{"compound": "Ag2PdTe", "space_group": "Cmcm, no. 63", "method": "PBEsol", "volume [Å³/atom]": 19.5}
{"compound": "Ga2Zn3Se6", "space_group": "R3, no. 146", "system": "under biaxial strain of -2% in the (10-10) plane", "method": "PET-MAD-S 1.6 (machine-learned potential)", "volume [Å³/atom]": 23.3}